Cl-covered α-cristobalite SiO2(101) (Cl coverage 4.9 nm⁻²), bis(cyclopentadienyl)ruthenium adsorbed, 1.63 nm² supercell
functional: r2SCAN+rVV10
remark: not checked against measurements
molecular adsorption energy, E(surface + molecule) − E(surface) − E(molecule): -0.50 eV

(0001) face of beta-Si3N4 carrying 6.0 silicon-hydrogen bonds and 6.0 NH groups per square nanometre, reaction N-H* + RuCp2 → N-Ru(C5H5)* + CpH (RuCp2 = bis(cyclopentadienyl)ruthenium), cell footprint 1.50 nm², gas pressure set to 10 Pa
functional: transition-state theory on HSE06-D3(BJ)//r2SCAN+rVV10
remark: r2SCAN+rVV10 missed its lab check on sticking probabilities; other bonds change too; with estimated vibrations
log10 of the net rate per site in s⁻¹ at 150 °C, ignoring competing reactions: -29.3
log10 of the net rate per site in s⁻¹ at 250 °C, ignoring competing reactions: -23.6
log10 of the net rate per site in s⁻¹ at 350 °C, ignoring competing reactions: -19.8
log10 of the net rate per site in s⁻¹ at 450 °C, ignoring competing reactions: -17.1

0.50 ML O/Mo(110) in the (2×1) phase (3-fold hollow sites), reaction [C4H9S]* + MoO2Cl2 → Cl* + [C4H9S]MoO2Cl at a full inhibitor layer of butanethiol (bound by BuSH → C4H9S* + ½ H2; 5.0 per nm²), 1.82 nm² supercell
functional: optB88-vdW//r2SCAN+rVV10
remark: not checked against measurements; from a constrained structure, not a true saddle; the top may be a constrained point on the way into the layer
ΔE‡ relative to the separated reactants: 0.69 eV

amorphous HfO2 with 6.7 OH per nm², tetrakis(dimethylamido)hafnium adsorbed on a full inhibitor layer of FC6H4NH2 (bound by FC6H4NH2 + OH* → C6H5NF* + H2O; 3.3 per nm²), 1.19 nm² cell
functional: transition-state theory on optB88-vdW//r2SCAN+rVV10
remark: not checked against measurements; one patch of a glass that a learned potential made; with estimated vibrations
activation energy of non-dissociative desorption at 250 °C (Arrhenius): 1.02 eV
150 °C rate constant for desorption as the intact molecule, as log10(k/s⁻¹): 7.0
250 °C rate constant for desorption as the intact molecule, as log10(k/s⁻¹): 9.3
350 °C rate constant for desorption as the intact molecule, as log10(k/s⁻¹): 10.9

O-Mo(NMe2)3* on amorphous TiO2 (4.1 OH nm⁻²) formed from Mo(NMe2)4 and O-H* by HNMe2 elimination, H2 adsorbed, 1.46 nm² supercell
functional: rev-vdW-DF2//r2SCAN+rVV10
remark: not checked against measurements; one patch of a glass that a learned potential made; the precursor's own reaction is doubtful
molecular adsorption energy, E(surface + molecule) − E(surface) − E(molecule): -0.05 eV

bare (110) face of tungsten, reaction C2H5S* + H2O → C2H6S + OH* at a full inhibitor layer of diethyl sulfide (bound by Et2S → C2H5S* + C2H5*; 2.7 per nm²), cell footprint 1.48 nm², gas pressure set to 10 Pa
functional: transition-state theory on rev-vdW-DF2//r2SCAN+rVV10
remark: r2SCAN+rVV10 missed its lab check on layers' densities and losses; the reference surface relaxed to a lower form
Arrhenius activation energy of the reaction from the adsorbed state at 250 °C: 0.53 eV
log10 of the rate constant from the adsorbed state in s⁻¹ at 250 °C: 5.5
log10(k_rev/s⁻¹) at 250 °C: 11.3
Arrhenius activation energy of the gaseous product's desorption step, 250 °C: 1.43 eV
log10 of the first-order rate constant for desorption of the gaseous product in s⁻¹ at 250 °C: 4.6
base-10 logarithm of the reactive sticking coefficient, 250 °C: -14.5

bare (0001) face of cobalt, reaction CoCp(CO)2 → Co(C5H5)(CO)* + CO* (CoCp(CO)2 = dicarbonyl(cyclopentadienyl)cobalt) at a full inhibitor layer of (dimethylamino)trimethylsilane (bound by SiMe3(NMe2) → SiC5H14N* + ½ H2; 2.0 per nm²), less one molecule per cell,, cell footprint 1.47 nm², gas pressure set to 10 Pa
functional: transition-state theory on optB88-vdW//r2SCAN+rVV10
remark: not checked against measurements; the product can fall back, so it assumes a further step that takes 1 s; with estimated vibrations
log10 of the net rate per site in s⁻¹ at 150 °C, ignoring competing reactions: 3.2
log10 of the net rate per site in s⁻¹ at 250 °C, ignoring competing reactions: 2.7
log10 of the net rate per site in s⁻¹ at 350 °C, ignoring competing reactions: 2.3

pristine cubic TaN(100), distorted, reaction C4H12NSi* + NH3 → C4H14N2Si + H* at a full inhibitor layer of bis(dimethylamino)dimethylsilane (bound by SiMe2(NMe2)2 → SiC4H12N* + C2H6N*; 1.3 per nm²), 1.54 nm² supercell
functional: optB88-vdW//r2SCAN+rVV10
remark: r2SCAN+rVV10 missed its lab check on layers' densities and losses; from a constrained structure, not a true saddle; its electronic state is in doubt; the ideal slab's distortion is peculiar to this cell
ΔE‡ relative to the separated reactants: 1.77 eV

uncovered WC(0001) terminated by W, reaction Hf(NMe2)4 → C8H23HfN4* + H* (by C-H scission; Hf(NMe2)4 = tetrakis(dimethylamido)hafnium) at a full inhibitor layer of (dimethylamino)trimethylsilane (bound by SiMe3(NMe2) → SiC4H12N* + CH3*; 1.1 per nm²), 0.88 nm² supercell
functional: rev-vdW-DF2//r2SCAN+rVV10
remark: not checked against measurements; from a constrained structure, not a true saddle
ΔE‡ relative to the separated reactants: -0.20 eV
energy barrier with respect to the adsorbed state: 0.68 eV
TS energy on the inhibited surface relative to that on the uninhibited surface, each at its best site: 2.81 eV

bare TiN(100) surface, reaction Mo(CO)6 → Mo(CO)5* + CO* at a full inhibitor layer of acetic acid (bound by AcOH → C2H3O2* + ½ H2; 5.6 per nm²), cell footprint 1.78 nm², gas pressure set to 10 Pa
functional: transition-state theory on optB88-vdW//r2SCAN+rVV10
remark: not checked against measurements; a by-product's leaving isn't counted; the product can fall back, so it assumes a further step that takes 1 s; with estimated vibrations
log10 of the net rate per site in s⁻¹ at 150 °C, ignoring competing reactions: -25.5
log10 of the net rate per site in s⁻¹ at 250 °C, ignoring competing reactions: -23.7
log10 of the net rate per site in s⁻¹ at 350 °C, ignoring competing reactions: -22.4

wurtzite CoO(0001) with 5.7 bridging OH per nm² (a model of cobalt's native oxide), tetrakis(dimethylamido)hafnium adsorbed on a full inhibitor layer of 3-hexyne (bound by hexyne + H* → C6H11*; 2.8 per nm²), 1.40 nm² cell, gas at 10 Pa
functional: transition-state theory on r2SCAN+rVV10
remark: not checked against measurements; with estimated vibrations
log10(equilibrium coverage) of the molecularly adsorbed species at 250 °C, as a fraction of sites and with reactions neglected: -10.2

amorphous Al2O3 with 7.2 OH per nm², MoCl5 adsorbed on a full inhibitor layer of trimethoxy(phenyl)silane (bound by SiPh(OMe)3 + H* → SiC8H11O2* + CH4O; 1.8 per nm²), 1.11 nm² cell, gas at 10 Pa
functional: transition-state theory on HSE06-D3(BJ)//r2SCAN+rVV10
remark: not checked against measurements; one patch of a glass that a learned potential made; the slab has a lower form; with estimated vibrations
log10(equilibrium coverage) of the molecularly adsorbed species at 400 °C, as a fraction of sites and with reactions neglected: -7.0

GaN(0001) with three OH and one H2O per four surface Ga atoms, reaction O-H* + MoO2Cl2 → O-MoO2Cl* + HCl, 1.05 nm² supercell
functional: r2SCAN+rVV10
remark: this method missed its lab check on barriers; a lower path may exist; other bonds change too; the polar slab has an unscreened field; the slab has a lower form
ΔE‡ relative to the separated reactants: -0.52 eV

Ge(100)-(2×1) with two H per dimer, one on each dimer atom, reaction Ge-H* + MoOCl4 → Ge-Cl* + MoHOCl3, cell footprint 1.28 nm², gas pressure set to 10 Pa
functional: transition-state theory on optB88-vdW//r2SCAN+rVV10
remark: r2SCAN+rVV10 missed its lab check on sticking probabilities
log10(k_rev/s⁻¹) at 250 °C: 10.2
base-10 logarithm of the reactive sticking coefficient, 250 °C: -1.9

hydroxylated monoclinic ZrO2(-111), with 4.5 bridging OH per nm², carrying the product of O-H* + Ru(cymene)(chd) → O-Ru(cymene)(chd·H)*, reaction Ru(cymene)(chd·H)* + H2 → RuH(cymene)* + chd·H2, cell footprint 1.33 nm², gas pressure set to 10 Pa
functional: transition-state theory on r2SCAN+rVV10
remark: not checked against measurements
Arrhenius activation energy of the gaseous product's desorption step, 250 °C: 1.04 eV
base-10 logarithm of the Arrhenius A factor for release of the gaseous product from the surface, in s⁻¹, at 250 °C: 18.1
log10 of the first-order rate constant for desorption of the gaseous product in s⁻¹ at 250 °C: 8.1

bare (0001) face of ruthenium, reaction HfCp2Me2 → C12H15Hf* + H* (by C-H scission; HfCp2Me2 = bis(cyclopentadienyl)dimethylhafnium) at a full inhibitor layer of acetylacetone (enol) (bound by Hacac → C5H7O2* + ½ H2; 2.5 per nm²), 1.57 nm² supercell
functional: r2SCAN+rVV10
remark: not checked against measurements; the inhibitors move aside, over an unknown barrier
ΔE‡ relative to the separated reactants: 0.72 eV
energy barrier with respect to the adsorbed state: 1.66 eV
TS energy on the inhibited surface relative to that on the uninhibited surface, each at its best site: 2.11 eV
reaction energy from the separated reactants to the adsorbed products: 0.10 eV

bare Cu(111), reaction Ta(NtBu)(NMe2)3 → Ta(NtBu)(NMe2)2* + NMe2* (Ta(NtBu)(NMe2)3 = (tert-butylimido)tris(dimethylamido)tantalum) at a full inhibitor layer of aniline (bound by aniline → C6H6N* + ½ H2; 5.4 per nm²), less one molecule per cell,, 1.48 nm² cell, gas at 10 Pa
functional: transition-state theory on optB88-vdW//r2SCAN+rVV10
remark: not checked against measurements; a surface atom is drawn up, over an unknown barrier; from a constrained structure, not a true saddle; the inhibitors move aside, over an unknown barrier; with estimated vibrations
log10 of the rate constant from the adsorbed state in s⁻¹ at 250 °C: -17.2

bare NiSi(010), in the setting Pnma, whose b is the shortest axis, reaction Hf(NMe2)4 → C8H23HfN4* + H* (by C-H scission; Hf(NMe2)4 = tetrakis(dimethylamido)hafnium) at a full inhibitor layer of aniline (bound by aniline → C6H6N* + H*; 2.7 per nm²), less one molecule per cell,, 1.13 nm² cell
functional: r2SCAN+rVV10
remark: an unconfirmed saddle; the slab has a lower form
Bader charge of the reacting Ni atom at the transition state: -0.24 e
Bader charge of the reacting Si atom at the transition state: 1.09 e
Bader charge of the reacting C atom at the transition state: 0.14 e
Bader charge of the reacting H atom at the transition state: -0.06 e

disordered RuO2 layer on Ru(0001), with 3.8 OH per nm² (a model of ruthenium's native oxide), reaction [C4H9S]* + MoCl5 → Cl* + [C4H9S]MoCl4 at a full inhibitor layer of butanethiol (bound by BuSH + OH* → C4H9S* + H2O; 3.8 per nm²), 1.57 nm² cell
functional: r2SCAN+rVV10
remark: an unconfirmed saddle; one patch of a glass that a learned potential made
reacting Mo-S distance at the transition state: 3.60 Å
reacting Mo-Cl distance at the transition state: 2.40 Å
reacting Cl-Ru distance at the transition state: 3.96 Å
reacting S-Ru distance at the transition state: 4.42 Å

amorphous MoO3 with 4.1 OH per nm² (a model of molybdenum's native oxide), carrying the product of O-H* + Ru(C6H6)(chd) → O-Ru(C6H6)(chd·H)*, H2 adsorbed, 1.46 nm² supercell
functional: r2SCAN+rVV10
remark: one patch of a glass that a learned potential made; the precursor's own reaction is doubtful
interatomic distance of the closest molecule–surface hydrogen–hydrogen pair: 2.04 Å
Q_Bader(adsorbate): 0.01 e

Cl-covered Si0.5Ge0.5(100)-(2×1) in which both atoms of every dimer carry one Cl each, reaction Cl* + PH2(tBu) → PH(tBu)* + HCl (PH2(tBu) = (tert-butyl)phosphine), 1.22 nm² supercell
functional: HSE06-D3(BJ)//r2SCAN+rVV10
remark: not checked against measurements; one random arrangement of the alloy; the gaseous product is hardly bound there
reaction energy from the separated reactants to the adsorbed products: 0.24 eV

bare (111) face of platinum, reaction C6H17N2Si* + H2O → SiMe2(NMe2)2 + OH* at a full inhibitor layer of bis(dimethylamino)dimethylsilane (bound by SiMe2(NMe2)2 → SiC6H17N2* + ½ H2; 1.2 per nm²), cell footprint 1.67 nm², gas pressure set to 10 Pa
functional: transition-state theory on optB88-vdW//r2SCAN+rVV10
remark: r2SCAN+rVV10 missed its lab check on layers' densities and losses; the loss may only thin the layer
log10 of the net rate per site in s⁻¹ at 150 °C, ignoring competing reactions: -13.2
log10 of the net rate per site in s⁻¹ at 250 °C, ignoring competing reactions: -10.5
log10 of the net rate per site in s⁻¹ at 350 °C, ignoring competing reactions: -8.5
log10 of the net rate per site in s⁻¹ at 450 °C, ignoring competing reactions: -7.1

Cu2O(100) slab with 5.6 bridge-bonded OH per nm² (native Cu oxide model), HfCl4 adsorbed on a full inhibitor layer of bis(dimethylamino)dimethylsilane (bound by SiMe2(NMe2)2 + H* → SiC4H12N* + C2H7N; 1.4 per nm²), less one molecule per cell,, 1.43 nm² supercell
functional: HSE06-D3(BJ)//r2SCAN+rVV10
remark: not checked against measurements
molecular adsorption energy, E(surface + molecule) − E(surface) − E(molecule): -2.01 eV

clean (111) face of CoSi2 exposing a Si-Co-Si triple layer, reaction MoCl5 → MoCl4* + Cl* at a full inhibitor layer of (dimethylamino)trimethylsilane (bound by SiMe3(NMe2) → SiC5H14N* + H*; 2.7 per nm²), less one molecule per cell,, 1.10 nm² supercell
functional: r2SCAN+rVV10
remark: not checked against measurements; from a constrained structure, not a true saddle
ΔE‡ relative to the separated reactants: -2.85 eV
TS energy on the inhibited surface relative to that on the uninhibited surface, each at its best site: 0.40 eV